At the r²SCAN level, Al self-diffusion along the coincidence interface of Al(111) with Ti-terminated TiN(111) (13:12 coincidence cell, rotation angle 16.1°, TiN strained by -1.7% and -1.7%) (remark: this method missed its lab check; an idealized interface) shows an E_m(V_Al) along [-101] of 0.48 eV, an E_m(V_Al) along [1-21] of 0.48 eV, an E_m of the Al self-interstitial along [-101] of 0.34 eV and an E_m of the Al self-interstitial along [1-21] of 0.34 eV.